hydroxylated monoclinic HfO2(-111), with 2.3 terminal OH and 2.3 bridging OH per nm², then modified (OH replaced by Br: 0.8 per nm²), recoil ejection of Br from the surface, kick along the outward normal to the Br atom, which has 3 Br-Hf bonds to the surface and is outermost, 1.31 nm² cell at 0 K by HSE06 on r²SCAN geometries (remark: not checked against measurements) → vertical dissociation energy for removing a neutral bromine atom at fixed geometry 4.92 eV
initially clean Si(100)-p(2×2) (asymmetric dimers) with 8.5 Br/nm² added, recoil ejection of Br from the surface, PKA: outermost Br with 1 Br–Si bond to the surface, direction: outward normal, cell: 1.18 nm², temperature: 0 K by HSE06 on r²SCAN geometries (remark: the same calculation in r2SCAN missed its lab check on differences between elements' cohesive energies) → vertical dissociation energy for removing a neutral bromine atom at fixed geometry 3.49 eV